Calculated properties

Cu2CdGeTe3Se (#8) was studied in r2SCAN+rVV10, where its rms displacement along one axis at 0 K (Cu) equals 0.053 Å, its rms displacement along one axis at 0 K (Cd) equals 0.047 Å, its rms displacement along one axis at 0 K (Ge) equals 0.043 Å, its rms displacement along one axis at 0 K (Te) equals 0.040 Å and its rms displacement along one axis at 0 K (Se) equals 0.044 Å. BiMn3(BO3)4 (#5) was studied in r2SCAN+U, where its rms displacement along one axis at 0 K (Bi) equals 0.032 Å, its rms displacement along one axis at 0 K (Mn) equals 0.038 Å, its rms displacement along one axis at 0 K (B) equals 0.052 Å and its rms displacement along one axis at 0 K (O) equals 0.057 Å. Within DFT (r2SCAN), AgZnGaS3 (#8) is found to have a rms displacement along one axis at 0 K (Ag) of 0.053 Å, a rms displacement along one axis at 0 K (Zn) of 0.049 Å, a rms displacement along one axis at 0 K (Ga) of 0.044 Å and a rms displacement along one axis at 0 K (S) of 0.051 Å. KH2PO4 (Fdd2) was studied in DFT (r2SCAN), where its rms displacement along one axis at 0 K (K) equals 0.063 Å, its rms displacement along one axis at 0 K (H) equals 0.122 Å, its rms displacement along one axis at 0 K (P) equals 0.048 Å and its rms displacement along one axis at 0 K (O) equals 0.066 Å. PtVO4 (#109) was studied in DFT (r2SCAN), where its rms displacement along one axis at 0 K (Pt) equals 0.023 Å, its rms displacement along one axis at 0 K (V) equals 0.037 Å and its rms displacement along one axis at 0 K (O) equals 0.051 Å. Within r2SCAN+rVV10, Al3AsTe3 (#8) is found to have a rms displacement along one axis at 0 K (Al) of 0.054 Å, a rms displacement along one axis at 0 K (As) of 0.043 Å and a rms displacement along one axis at 0 K (Te) of 0.041 Å. Cu2InAlSeS3 (#1) was studied in DFT (r2SCAN), where its rms displacement along one axis at 0 K (Cu) equals 0.054 Å, its rms displacement along one axis at 0 K (In) equals 0.041 Å, its rms displacement along one axis at 0 K (Al) equals 0.052 Å, its rms displacement along one axis at 0 K (Se) equals 0.042 Å and its rms displacement along one axis at 0 K (S) equals 0.050 Å. Within DFT (r2SCAN), Cu4In3AlSe8 (#1) is found to have a rms displacement along one axis at 0 K (Cu) of 0.055 Å, a rms displacement along one axis at 0 K (In) of 0.042 Å, a rms displacement along one axis at 0 K (Al) of 0.053 Å and a rms displacement along one axis at 0 K (Se) of 0.043 Å. ZnMnTeSe (R3m) was studied in r2SCAN+rVV10, where its rms displacement along one axis at 0 K (Zn) equals 0.050 Å, its rms displacement along one axis at 0 K (Mn) equals 0.052 Å, its rms displacement along one axis at 0 K (Te) equals 0.041 Å and its rms displacement along one axis at 0 K (Se) equals 0.046 Å. Within DFT (r2SCAN), Lu(CH3ON)2(HCO2)3 (#5) is found to have a rms displacement along one axis at 0 K (N) of 0.081 Å, a rms displacement along one axis at 0 K (H) of 0.157 Å, a rms displacement along one axis at 0 K (Lu) of 0.034 Å, a rms displacement along one axis at 0 K (C) of 0.069 Å and a rms displacement along one axis at 0 K (O) of 0.071 Å. Within DFT (r2SCAN), Ba2NbWN5 (#36) is found to have a rms displacement along one axis at 0 K (Ba) of 0.037 Å, a rms displacement along one axis at 0 K (Nb) of 0.035 Å, a rms displacement along one axis at 0 K (W) of 0.028 Å and a rms displacement along one axis at 0 K (N) of 0.058 Å. RhF4 (#43) was studied in DFT (r2SCAN), where its rms displacement along one axis at 0 K (Rh) equals 0.035 Å and its rms displacement along one axis at 0 K (F) equals 0.064 Å. Within r2SCAN+rVV10, Cu2HgSnTe2S2 (#42) is found to have a rms displacement along one axis at 0 K (Cu) of 0.055 Å, a rms displacement along one axis at 0 K (Hg) of 0.046 Å, a rms displacement along one axis at 0 K (Sn) of 0.040 Å, a rms displacement along one axis at 0 K (Te) of 0.041 Å and a rms displacement along one axis at 0 K (S) of 0.054 Å. MgMn3Se4 (#31) was studied in r2SCAN+rVV10, where its rms displacement along one axis at 0 K (Mg) equals 0.062 Å, its rms displacement along one axis at 0 K (Mn) equals 0.053 Å and its rms displacement along one axis at 0 K (Se) equals 0.047 Å. Tl3PO4 (P63) was studied in DFT (r2SCAN), where its rms displacement along one axis at 0 K (Tl) equals 0.043 Å, its rms displacement along one axis at 0 K (P) equals 0.047 Å and its rms displacement along one axis at 0 K (O) equals 0.069 Å. BaAgAuSnSe4 (C2) was studied in r2SCAN+rVV10, where its rms displacement along one axis at 0 K (Ag) equals 0.055 Å, its rms displacement along one axis at 0 K (Ba) equals 0.046 Å, its rms displacement along one axis at 0 K (Au) equals 0.043 Å, its rms displacement along one axis at 0 K (Sn) equals 0.040 Å and its rms displacement along one axis at 0 K (Se) equals 0.047 Å.